Computed values

amorphous SiO2 with an orthorhombic Hf0.5Zr0.5O2(100) overlayer, Hf atom (bonded to 6 O at 2.04 to 2.21 Å; 2.1 Å from the defect's centre; 4.0 Å into the orthorhombic Hf0.5Zr0.5O2 from the interface) at an O vacancy (charge 0; 4.5 Å into the orthorhombic Hf0.5Zr0.5O2 from the interface) in a stack; PBEsol ΔSCF on HSE06 geometries (remark: atoms' shifts narrowly missed their lab check; one small model of the interface; the alloy is an ordered stand-in; the frozen core made Hf's shifts 21% too large in test molecules); Hf 4f BE shift with respect to the mean line of pristine o-Hf0.5Zr0.5O2 -0.52 eV; initial-state part of the Hf 4f shift relative to the mean line inside the orthorhombic Hf0.5Zr0.5O2 without the defect -0.13 eV; Hf 4f final-state shift relative to the mean line of the defect-free orthorhombic Hf0.5Zr0.5O2 interior -0.39 eV